Formula & Symmetry & System & Theory & Remark & Result & measured \\
\hline
V5Al & Cmmm & - & HISS & without LO-TO splitting & highest-frequency Γ mode without LO–TO splitting 399 cm-1 & - \\
AuZn3 & P6_3/mmc & lattice fixed to that of PdZn3 & HSE06 hybrid DFT & - & computed band gap 0.00 eV & unstrained AuZn3 (primitive cubic, Pm-3n): band gap 0 eV (a metal, no gap) \\
BaMgAu & P4/nmm & - & DFT (PBEsol) & - & product of resistivity and electron mean free path in the ab plane 12.29 10⁻¹⁶ Ω m²; c-axis resistivity scaling figure of merit (ρ_0λ) 25.59 10⁻¹⁶ Ω m²; VRH Poisson's ratio 0.318; polycrystalline longitudinal sound velocity 2.392 km s⁻¹; polycrystalline transverse sound velocity 1.235 km s⁻¹; θ_D from elastic constants 134.3 K & - \\
Hf2TiTe6 & P-3m1 & -2% biaxial strain in the (0001) plane & rVV10 & - & volume per atom 29.4 Å^3/atom & - \\
HfCu2Al & P6_3/mmc & - & LDA (VWN) & - & electronic density of states near the Fermi level (within about 0.2 eV) 0.340 states/eV per atom & - \\
ordered Mg0.8Zn0.2O & Immm & -2% (010) biaxial strain & r2SCAN meta-GGA & - & lattice parameter a 2.920 Å; b 4.274 Å; c-axis length 14.60 Å; calculated density 4.423 g cm⁻³; mean nearest-neighbor separation 2.058 Å; distance from oxygen to the closest atom in its first coordination shell 2.045 Å & - \\
Hf4GaPb & I422 & - & MACE-MPA-0 (machine-learned potential) & - & volume per atom 21.4 Å^3/atom & - \\
calcium carbide-III & - & - & DFT-LDA & - & computed band gap 2.00 eV & - \\